Crystal & Space group & System & Functional & E_surf [J/m^2] \\
\hline
Ti2Rh3Cu & P4/mmm & (103) surface & r2SCAN meta-GGA & 2.16 \\
(1 1 0)-oriented TaBeGa surface & Imma & - & r2SCAN meta-GGA & 2.46 \\